First-principles data

Calculations on the rearranged defect that replaces one Cu with Cl in Cu2Al3 (P-3m1) with DFT (r2SCAN) (remark: not checked against measurements) yield a formation energy relative to that of off-center Cl on Cu's site of -0.11 eV.